First-principles data

KBiTe2 (R-3m, #166)
functional: r2SCAN+rVV10
magnetic moment per atom: 0.0 μ_B/atom

Li4Mg2GaAl (Cmm2, #35)
functional: DFT (r2SCAN)
magnetic moment per atom: 0.0 μ_B/atom

La2Ti4O11 (R-3c, #167)
functional: DFT (r2SCAN)
magnetic moment per atom: 0.0 μ_B/atom

MgBe3Se4 (I-42m, #121)
functional: DFT (r2SCAN)
magnetic moment per atom: 0.0 μ_B/atom